rVV10 predicts that orthorhombic ordered Sn$_{0.5}$Ge$_{0.5}$Te (Pmn2$_{1}$) (+1.6% biaxial strain in the (010) plane, other dimensions held) has a mean NN distance of 2.912 Å, a minimum distance from Te to its nearest neighbors of 2.810 Å and a largest Te–ligand distance in the first coordination shell of 3.053 Å.
GFN1-xTB (tight binding) gives rhombohedral Ge$_{5}$Si$_{9}$ (R3m) (+0.5% biaxial strain in the (10-10) plane) (remark: doubtful: the gap is so narrow that the bands may be inverted) an orientationally averaged effective hole mass (harmonic average) of 0.266 m_e.
PBE predicts that a two-dimensional crystal of diantimony trisulfide (+1.6% uniaxial strain along a shortest lattice vector, other dimensions held) has a conduction band minimum below the vacuum level of 5.3 eV.
r²SCAN+D3(BJ) predicts that CsCl-type caesium bromide (Pm$\bar{3}$m) has an energy relative to the rock-salt phase of -23.66 meV/atom.
PET-OMAD-S (machine-learned potential) gives a two-dimensional crystal of MoW$_{2}$Se$_{6}$ an average two-dimensional elastic modulus E$_{2D}$ of 110.6 N/m.
PBEsol predicts that orthorhombic scandium orthotantalate (Cmmm) (-3.6% biaxial strain in the (001) plane) has a theoretical smallest valence-to-conduction band gap at the same k-point of 2.562 eV.
revPBE gives rhombohedral ordered In$_{0.5}$Ga$_{1.5}$O$_{3}$ (R3) (+1.2% uniaxial strain along [0001]) a theoretical bandgap energy of 1.9 eV. When In0.5Ga1.5O3 (alloy) is measured, the band gap is 4.55 eV (film).
PBE predicts that cubic NiFe (Pm$\bar{3}$m) has a heat of formation of 0.1 eV atom⁻¹.